Calculated properties

| formula | symmetry | case | theory | remark | quadrupole coupling constant eQV_zz/h for titanium-47 [MHz] |
|---|---|---|---|---|---|
| rutile TiO2 | P42/mnm | Ag on Ti's site, charge -2, spin 1/2, about C2h symmetry, nucleus: Ti with 6 O at 1.87 to 2.05 Å, 3.49 Å from the atom with the most spin, mean of 2 alike | PBEsol on HSE06 geometries | not checked against measurements | -13.2 |